YZr2Te3 in P-6m2
functional: r2SCAN+rVV10
formation energy from the elements: -1.2 eV per atom

tetragonal CuSrO₂
functional: r2SCAN+U+rVV10
formation energy from the elements: -2.0 eV per atom

RuBaO₄ in I4₁/amd, #141
functional: DFT (r2SCAN)
formation energy from the elements: -1.8 eV per atom

Pb₅NiHo in P3, #143
functional: DFT (r2SCAN)
formation energy from the elements: -0.2 eV per atom

InGeF7 in P21, no spin
functional: r2SCAN+U+rVV10
formation energy from the elements: -2.7 eV per atom

CuNdO₃ in R3̄c, #167
functional: r2SCAN+U
formation energy from the elements: -2.2 eV per atom

Fe₅MnB₃ in Amm2, #38
functional: DFT (r2SCAN)
formation energy from the elements: -0.2 eV per atom

SiS₂O₈ in R3̄, #148
functional: r2SCAN+rVV10
formation energy from the elements: -1.7 eV per atom